Task: estimate the DFT (r2SCAN) result for monoclinic Ir2CoMn [C2/m].
Answer: formation energy -0.16 eV/atom

Task: estimate the DFT (r2SCAN) result for wurtzite magnesium sulphide.
Answer: net magnetic moment 0.00 μB/atom

Q: What does DFT (r2SCAN) give for cubic Sn12Pd4Ba [Im-3]?
A: The shear modulus is 13 GPa and the Young's modulus is 38 GPa.

Q: What does DFT (r2SCAN) give for Y2CoVN4 [P21/c]?
A: The size of the spin polarisation at Fermi level is 63 % and the lead of parallel spins over the best other order is 22 meV per magnetic atom.

Q: What does DFT (r2SCAN) give for the monoclinic Al10Co3Fe7 (001) surface [P2/m]?
A: The work function is 4.30 eV.

Task: estimate the DFT (r2SCAN) result for trigonal Ti4ScLuLi8Te13 [P3m1].
Answer: formation energy -1.09 eV/atom

Q: What does r2SCAN+rVV10 give for Mg4Te3S [Amm2]?
A: The calculated band gap is 2.21 eV.

Q: What does r2SCAN+U+rVV10 give for tetragonal FeBi2O5 [I41/a]?
A: The volume is 13.6 Å³/atom.

Q: What does DFT (r2SCAN) give for orthorhombic CoMn4Ge [Cmmm]?
A: The net magnetic moment is 0.00 μB/atom.

Q: What does DFT (r2SCAN) give for orthorhombic bismuth antimonide (BiSb) [Pnma]?
A: The net magnetic moment is 0.00 μB/atom.

Task: estimate the DFT (r2SCAN) result for orthorhombic Nb5Cu3Ba8O24 [Amm2].
Answer: formation energy -2.76 eV/atom

Task: estimate the r2SCAN+U result for monoclinic Mo4Fe4MnMg3O16 [P2].
Answer: formation energy -2.11 eV/atom

Q: What does DFT (r2SCAN) give for monoclinic FeYSr3N4 [P21]?
A: The formation energy is -0.99 eV/atom.

Q: What does DFT (r2SCAN) give for tetragonal triberyllium diphosphide (Be3P2) [P-421m]?
A: The density is 2.32 g/cm³ and the cohesive energy is 3.96 eV/atom.
When Be3P2 (cubic, Ia-3) is measured, the density is 2.24 g/cm³ (298 K).

Q: What does PBEsol+DMFT at 600 K with a fixed double counting, paramagnetic give for Co5Al4 [I4/mmm] (double counting: fixed, bands: pbesol, kelvin: 600)?
A: The paramagnet's gap by DMFT is 0.0 eV, the mass enhancement by DMFT is 2.23, the electronic heat capacity coefficient γ by DMFT, per formula unit is 52.2 mJ/(mol K²), the paramagnet's largest lasting local moment along one axis by DMFT is 0.72 μB and the largest instantaneous local moment along one axis by DMFT is 1.52 μB.

Q: What does r2SCANh give for orthorhombic LTON (LaTiO2N) [Pna21]?
A: The calculated band gap is 2.81 eV.